Calculated properties

1. protonolysis channel of the gas-phase IrCl3 + CH3CH(CH3)OH reaction leading to Ir(CH3CH(CH3)O)Cl2 + HCl: collision-limit rate theory on PW6B95-D3(BJ)//ωB97X-D3(BJ) (remark: the same calculation in ωB97M-V missed its lab check on rates; no saddle was found, and the real rate may be far lower; needs a change of spin, so may be far slower; the pair may be trapped as a complex; strong spin-orbit coupling is left out) base-10 logarithm of an upper bound to the singlet-path bimolecular rate constant in cm³ molecule⁻¹ s⁻¹ at 100 °C in the high-pressure limit -13.9, base-10 logarithm of an upper bound to the singlet-path bimolecular rate constant in cm³ molecule⁻¹ s⁻¹ at 200 °C in the high-pressure limit -13.5, base-10 logarithm of an upper bound to the singlet-path bimolecular rate constant in cm³ molecule⁻¹ s⁻¹ at 300 °C in the high-pressure limit -13.3, base-10 logarithm of an upper bound to the singlet-path bimolecular rate constant in cm³ molecule⁻¹ s⁻¹ at 400 °C in the high-pressure limit -13.1
2. protonolysis channel of the gas-phase Al(CH3)2Cl + (CH3)3CNH2 reaction leading to Al((CH3)3CNH)(CH3)2 + HCl: collision-limit rate theory on PBE0-D3(BJ)//ωB97X-D3(BJ) (remark: the same calculation in ωB97M-V missed its lab check on rates; no saddle was found, and the real rate may be far lower) log10 k∞ at 100 °C (upper limit, k∞ in cm³ molecule⁻¹ s⁻¹) -22.3, log10 k∞ at 200 °C (upper limit, k∞ in cm³ molecule⁻¹ s⁻¹) -20.0, log10 k∞ at 300 °C (upper limit, k∞ in cm³ molecule⁻¹ s⁻¹) -18.4, log10 k∞ at 400 °C (upper limit, k∞ in cm³ molecule⁻¹ s⁻¹) -17.3
3. gas-phase reaction InF3 + H2O2 → In(OOH)F2 + HF: collision-limit rate theory on PBE0-D3(BJ)//ωB97X-D3(BJ) (remark: the same calculation in ωB97M-V missed its lab check on rates; no saddle was found, and the real rate may be far lower) log10 k∞ at 100 °C (upper limit, k∞ in cm³ molecule⁻¹ s⁻¹) -13.0, log10 k∞ at 200 °C (upper limit, k∞ in cm³ molecule⁻¹ s⁻¹) -12.2, log10 k∞ at 300 °C (upper limit, k∞ in cm³ molecule⁻¹ s⁻¹) -11.7, log10 k∞ at 400 °C (upper limit, k∞ in cm³ molecule⁻¹ s⁻¹) -11.3
4. gas-phase insertion reaction of SiF2 with ScBr3 giving Sc(SiBrF2)Br2: collision-limit rate theory on PBE0-D3(BJ)//ωB97X-D3(BJ) (remark: the same calculation in ωB97M-V missed its lab check on rates; no saddle was found, and the real rate may be far lower; a species has a lower isomer; one step's saddle wasn't found in DFT; may be far slower at low pressure; the bond is only partly broken in the product) log10 k∞ at 100 °C (upper limit, k∞ in cm³ molecule⁻¹ s⁻¹) -9.5, log10 k∞ at 200 °C (upper limit, k∞ in cm³ molecule⁻¹ s⁻¹) -9.5, log10 k∞ at 300 °C (upper limit, k∞ in cm³ molecule⁻¹ s⁻¹) -9.4, log10 k∞ at 400 °C (upper limit, k∞ in cm³ molecule⁻¹ s⁻¹) -9.4
5. gas-phase reaction Ni(CH3O)Cl + CH3OH → Ni(CH3O)2 + HCl: collision-limit rate theory on r²SCAN-D4//ωB97X-D3(BJ) (remark: the same calculation in ωB97M-V missed its lab check on rates; no saddle was found, and the real rate may be far lower) log10 k∞ at 100 °C (upper limit, k∞ in cm³ molecule⁻¹ s⁻¹) -19.9, log10 k∞ at 200 °C (upper limit, k∞ in cm³ molecule⁻¹ s⁻¹) -18.0, log10 k∞ at 300 °C (upper limit, k∞ in cm³ molecule⁻¹ s⁻¹) -16.7, log10 k∞ at 400 °C (upper limit, k∞ in cm³ molecule⁻¹ s⁻¹) -15.8
6. gas-phase ligand exchange between TaH3F2 and BH3 to form TaH4F and BH2F: collision-limit rate theory on PW6B95-D3(BJ)//ωB97X-D3(BJ) (remark: not checked against measurements; no saddle was found, and the real rate may be far lower; the pair may be trapped as a complex) log10 k∞ at 100 °C (upper limit, k∞ in cm³ molecule⁻¹ s⁻¹) -19.0, log10 k∞ at 200 °C (upper limit, k∞ in cm³ molecule⁻¹ s⁻¹) -16.6, log10 k∞ at 300 °C (upper limit, k∞ in cm³ molecule⁻¹ s⁻¹) -15.1, log10 k∞ at 400 °C (upper limit, k∞ in cm³ molecule⁻¹ s⁻¹) -14.0
7. gas-phase reaction In(NH2)2F + NH3 → In(NH2)3 + HF: collision-limit rate theory on CCSD(T)//ωB97X-D3(BJ) (remark: the same calculation in ωB97M-V missed its lab check on rates; no saddle was found, and the real rate may be far lower) log10 k∞ at 100 °C (upper limit, k∞ in cm³ molecule⁻¹ s⁻¹) -17.5, log10 k∞ at 200 °C (upper limit, k∞ in cm³ molecule⁻¹ s⁻¹) -15.8, log10 k∞ at 300 °C (upper limit, k∞ in cm³ molecule⁻¹ s⁻¹) -14.7, log10 k∞ at 400 °C (upper limit, k∞ in cm³ molecule⁻¹ s⁻¹) -13.8
8. gas-phase insertion reaction of GeH2 with HfF4 giving Hf(GeH2F)F3: collision-limit rate theory on r²SCAN-D4//ωB97X-D3(BJ) (remark: the same calculation in ωB97M-V missed its lab check on rates; no saddle was found, and the real rate may be far lower; may be far slower at low pressure; the bond is only partly broken in the product) log10 k∞ at 100 °C (upper limit, k∞ in cm³ molecule⁻¹ s⁻¹) -9.5, log10 k∞ at 200 °C (upper limit, k∞ in cm³ molecule⁻¹ s⁻¹) -9.5, log10 k∞ at 300 °C (upper limit, k∞ in cm³ molecule⁻¹ s⁻¹) -9.4, log10 k∞ at 400 °C (upper limit, k∞ in cm³ molecule⁻¹ s⁻¹) -9.4
9. gas-phase ligand exchange MgCp2 + AlH3 → MgHCp + AlH2Cp: collision-limit rate theory on PW6B95-D3(BJ)//ωB97X-D3(BJ) (remark: not checked against measurements; no saddle was found, and the real rate may be far lower) log10 k∞ at 100 °C (upper limit, k∞ in cm³ molecule⁻¹ s⁻¹) -14.5, log10 k∞ at 200 °C (upper limit, k∞ in cm³ molecule⁻¹ s⁻¹) -13.0, log10 k∞ at 300 °C (upper limit, k∞ in cm³ molecule⁻¹ s⁻¹) -11.9, log10 k∞ at 400 °C (upper limit, k∞ in cm³ molecule⁻¹ s⁻¹) -11.2
10. the gas-phase ligand exchange Ti(N(CH3)2)2Cl2 + BH3 → TiH(N(CH3)2)2Cl + BH2Cl: collision-limit rate theory on CCSD(T)//ωB97X-D3(BJ) (remark: not checked against measurements; no saddle was found, and the real rate may be far lower) log10 k∞ at 100 °C (upper limit, k∞ in cm³ molecule⁻¹ s⁻¹) -22.4, log10 k∞ at 200 °C (upper limit, k∞ in cm³ molecule⁻¹ s⁻¹) -19.4, log10 k∞ at 300 °C (upper limit, k∞ in cm³ molecule⁻¹ s⁻¹) -17.4, log10 k∞ at 400 °C (upper limit, k∞ in cm³ molecule⁻¹ s⁻¹) -16.1
11. gas-phase ligand exchange Hf(N(CH3)2)4 + AlH(CH3)2 → HfH(N(CH3)2)3 + Al(N(CH3)2)(CH3)2: collision-limit rate theory on ωB97M-V//ωB97X-D3(BJ) (remark: not checked against measurements; no saddle was found, and the real rate may be far lower; the pair may be trapped as a complex) log10 k∞ at 100 °C (upper limit, k∞ in cm³ molecule⁻¹ s⁻¹) -9.9, log10 k∞ at 200 °C (upper limit, k∞ in cm³ molecule⁻¹ s⁻¹) -9.9, log10 k∞ at 300 °C (upper limit, k∞ in cm³ molecule⁻¹ s⁻¹) -9.8, log10 k∞ at 400 °C (upper limit, k∞ in cm³ molecule⁻¹ s⁻¹) -9.8
12. gas-phase insertion reaction of GeH2 with TaCl5 giving Ta(GeH2Cl)Cl4: collision theory for hard spheres 5 Å across (remark: not checked against measurements; no saddle was found, and the real rate may be far lower; may be far slower at low pressure) log10 k∞ at 100 °C (upper limit, k∞ in cm³ molecule⁻¹ s⁻¹) -9.6, log10 k∞ at 200 °C (upper limit, k∞ in cm³ molecule⁻¹ s⁻¹) -9.5, log10 k∞ at 300 °C (upper limit, k∞ in cm³ molecule⁻¹ s⁻¹) -9.5, log10 k∞ at 400 °C (upper limit, k∞ in cm³ molecule⁻¹ s⁻¹) -9.4
13. gas-phase ligand exchange AlH(CH3)2 + Al(N(CH3)2)3 → Al(N(CH3)2)(CH3)2 + AlH(N(CH3)2)2: collision theory for hard spheres 5 Å across (remark: not checked against measurements; no saddle was found, and the real rate may be far lower; the pair may be trapped as a complex) log10 k∞ at 100 °C (upper limit, k∞ in cm³ molecule⁻¹ s⁻¹) -9.5, log10 k∞ at 200 °C (upper limit, k∞ in cm³ molecule⁻¹ s⁻¹) -9.4, log10 k∞ at 300 °C (upper limit, k∞ in cm³ molecule⁻¹ s⁻¹) -9.4, log10 k∞ at 400 °C (upper limit, k∞ in cm³ molecule⁻¹ s⁻¹) -9.3
14. the gas-phase oxidative addition Ni(CO)3 + SiHCl3 → NiH(SiCl3)(CO)3: collision-limit rate theory on PW6B95-D3(BJ)//ωB97X-D3(BJ) (remark: the same calculation in ωB97M-V missed its lab check on rates; no saddle was found, and the real rate may be far lower; may be far slower at low pressure; the bond is only partly broken in the product) log10 k∞ at 100 °C (upper limit, k∞ in cm³ molecule⁻¹ s⁻¹) -12.4, log10 k∞ at 200 °C (upper limit, k∞ in cm³ molecule⁻¹ s⁻¹) -12.9, log10 k∞ at 300 °C (upper limit, k∞ in cm³ molecule⁻¹ s⁻¹) -13.1, log10 k∞ at 400 °C (upper limit, k∞ in cm³ molecule⁻¹ s⁻¹) -13.3
15. gas-phase ligand exchange between ScCl3 and In(CH3)3 to form Sc(CH3)Cl2 and In(CH3)2Cl: collision-limit rate theory on ωB97M-V//ωB97X-D3(BJ) (remark: not checked against measurements; no saddle was found, and the real rate may be far lower; the pair may be trapped as a complex) log10 k∞ at 100 °C (upper limit, k∞ in cm³ molecule⁻¹ s⁻¹) -16.2, log10 k∞ at 200 °C (upper limit, k∞ in cm³ molecule⁻¹ s⁻¹) -14.6, log10 k∞ at 300 °C (upper limit, k∞ in cm³ molecule⁻¹ s⁻¹) -13.5, log10 k∞ at 400 °C (upper limit, k∞ in cm³ molecule⁻¹ s⁻¹) -12.7